Simulation summary

We ran ωB97M-V//ωB97X-D3(BJ) on the InCl<sub>2</sub>⁺ + NC<sub>4</sub>H<sub>8</sub> + 2e⁻ channel in electron ionization of gas-phase InCl<sub>2</sub>(NC<sub>4</sub>H<sub>8</sub>) (ligand: pyrrolidino) (remark: not checked against measurements) and found that its 0 K thermochemical limit for the reaction is 10.41 eV.
When substitutional F at the O site in a-InGaZnO with In:Ga:Zn = 2:1:3 (charge -1, as a fluoride ion, with two electrons trapped near it, with F bonded to Zn at 1.98 Å, Zn at 2.05 Å, Zn at 2.25 Å) is calculated with r²SCAN (remark: a learned potential made the glass; in a larger cell the conduction band may take its electrons), the harmonic frequency of the defect's highest localized mode with the host clamped is 354 1/cm and the Bader charge of that F is -0.79 e.
We ran ωB97M-V/SMD//B3LYP-D4 with no outer waters on [Sn(C<sub>3</sub>H<sub>2</sub>O<sub>4</sub>)(H<sub>2</sub>O)<sub>2</sub>] in aqueous solution (distorted seesaw, singlet, ligand bound by 2 carboxyl O; ligand, in any protonation state: malonate) and found that its energy of the highest occupied molecular orbital is -9.765 eV, its LUMO energy (may be a diffuse state) is 0.497 eV, its ΔG<sub>solv</sub> (implicit solvent) is -184.1 kJ/mol and its dipole moment is 18.96 D.
When an isolated pair of neutral Nb atoms (lowest electronic state found, spin-unrestricted) is calculated with scalar-relativistic r2SCAN, the N↑ − N↓ at 1.5 Å separation is 0.00, the N↑ − N↓ at 1.6 Å separation is 0.00 and the N↑ − N↓ at 1.8 Å separation is 2.
When Ge-for-Ta substitution in amorphous Ru<sub>50</sub>Ta<sub>50</sub> (site-averaged) is calculated with PBEsol on r2SCAN geometries (remark: the same calculation in r2SCAN missed its lab check; a learned potential made the glass; only 1 site gave a value; sites were chosen for an easy hop of the host's atom), the ΔE<sub>a</sub> vs Ta self-diffusion, vacancy hop (barrier difference − binding) is -1.22 eV.
When interstitial W in beta-MoSi2 in P6222 is calculated with HSE06 (remark: an unsure finite-size correction; a lower state may be missing; spin-orbit coupling matters here, and is left out; less sure for a partly filled d or f shell; a charge may not be stable; this method missed its lab check), the trap level E<sub>t</sub> − E<sub>v</sub> (2+/0) is 0.26 eV and the trap depth E<sub>c</sub> − E<sub>t</sub> (2+/0) is 0.28 eV.
When an O atom (neighbours Ga at 1.84 Å (which has 3 O), Ga at 1.85 Å (4 O), Ga at 1.95 Å (4 O); 2.67 Å from the defect) at an O vacancy (charge +1; the missing O was bonded to 2 In and 1 Ga; nearest metals In at 1.6 Å, Ga at 1.9 Å, Zn at 2.5 Å, In at 2.8 Å and Ga at 3.0 Å) in amorphous InGaZnO4 of low density (4.75 g/cm³) is calculated with r²SCAN (remark: not checked against measurements; a learned potential made the glass; this form is never the stable one in HSE06), the one-third of the trace of the ¹⁷O hyperfine tensor is -27.8 MHz, the ¹⁷O HFC tensor principal value of least magnitude is -17.1 MHz, the principal value of A(¹⁷O) with the second-largest magnitude is -17.5 MHz and the oxygen-17 principal hyperfine parameter A of largest magnitude is -48.8 MHz.
We ran CCSD(T)//ωB97X-D3(BJ) on the gas-phase dissociative ionization e⁻ + Mg(iPr)Cl → MgCl + iPr⁺ + 2 e⁻ (remark: not checked against measurements) and found that its 0 K thermochemical limit for the reaction is 9.65 eV.
When the gas-phase reaction SiH2(NMe2)2 + NH3 → SiH(NH2)(NMe2)2 + H2 is calculated with PBE0-D3(BJ), the ΔH<sub>rxn</sub> at 298 K is -52.3 kJ/mol and the ΔS<sub>rxn</sub> at 298 K and 1 bar is -36 J/(mol K).
We ran BEEF-vdW on rev-vdW-DF2 geometries on an ordered monolayer of the alcohol C4H10O (R-OH → RO* + ½ H2, R = butyl) on (0001) face of bare ruthenium (molecular coverage 4.54 nm⁻², 2 per periodic cell) (remark: this kind of calculation missed its lab check; such changes were mostly too negative) and found that its work function shift ΔΦ on coating is -1.60 eV.
We ran PBEsol on a supported Co_6 cluster on θ-TaN(0001) terminated by a complete NH layer at the next N positions (minimum-energy piled-up or vertical arrangement) (remark: an idealized termination) and found that its smallest Co-Co separation within the cluster is 2.12 Å, its shortest bond length to surface N is 1.88 Å, its net Bader charge of the cluster is 1.05 e, its μ<sub>spin</sub>(cluster), Hirshfeld is 7.1 Bohr magnetons and its cluster adhesion energy referenced to the unrelaxed gas-phase cluster in its supported shape (positive means bound) is 5.27 eV.
When the reaction Si-CH3 + CH3OH → Si-OCH3 + CH4 of one molecule with one Si-CH3 bond in organosilicate glass (SiCOH) with two methyl groups to three Si (modelled as Si27C18O45H54) (at one 1.85 Å bond picked as typical, with the attacked Si bonded to 3 O and 1 C, and the leaving C to 3 H and 1 Si at angles of 111°, 111° and 111° to the bond) is calculated with PBE0-D3(BJ) on r2SCAN+rVV10 geometries (remark: the same calculation in r2SCAN+rVV10 missed its lab check on reaction energies; the glass is a bond-switching model), the ΔE<sub>r</sub> (free gas + empty glass → reacted glass + free gaseous byproduct, < 0 if favorable) is -1.16 eV.
When the gas-phase ligand-exchange reaction SiCl<sub>4</sub> + Al(C<sub>2</sub>H<sub>5</sub>)<sub>3</sub> → SiCl<sub>3</sub>CH<sub>2</sub>CH<sub>3</sub> + Al(C<sub>2</sub>H<sub>5</sub>)<sub>2</sub>Cl is calculated with ωB97M-V//ωB97X-D3(BJ), the quantum tunnelling correction factor at 100 °C from the Eckart model for the highest transition state is 1, the quantum tunnelling correction factor at 200 °C from the Eckart model for the highest transition state is 1, the quantum tunnelling correction factor at 300 °C from the Eckart model for the highest transition state is 1 and the quantum tunnelling correction factor at 400 °C from the Eckart model for the highest transition state is 1.
We ran PBE0-D3(BJ)//ωB97X-D3(BJ) on the gas-phase reaction WCl5 + HOSiH2OSiH2OH → W(OSiH2OSiH2OH)Cl4 + HCl (second reactant: a molecular model of a pair of neighbouring silanols; surface modeled: silica) (remark: not checked against measurements; the new group bends back onto the metal, which a surface may not allow; strong spin-orbit coupling is left out) and found that its Δ<sub>r</sub>H(298 K) is -75.8 kJ/mol.
We ran r2SCAN+rVV10 with HSE06 band edges on I incorporated on the As sublattice (I<sub>As</sub>) in indium arsenide (InAs) (best-case growth conditions for incorporation, μ_I = -1.06 eV and μ_As = -0.72 eV with the elemental standard states as zero) (remark: not converged with the cell's size; not checked against measurements) and found that its formation energy E<sub>f</sub> of the defect with charge +2 for a Fermi level at the top of the valence band is -0.02 eV and its defect formation energy E^f for a mid-gap Fermi level is 0.41 eV.
We ran r2SCAN+rVV10 on monoclinic (P21/c) Hf0.5Zr0.5O2 with Ca on 3.12% of the cation sites and compensating vacancies on 1.56% of the O sites (clamped to the polar phase's (001) plane at +1% biaxial strain, in its own lowest orientation, one quasi-random Zr16Hf15CaO63 cell) (remark: not checked against measurements) and found that its short lattice constant of the pseudocubic cell is 5.095 Å, its length of the middle pseudocubic axis is 5.241 Å and its length of the longest pseudocubic cell edge is 5.306 Å.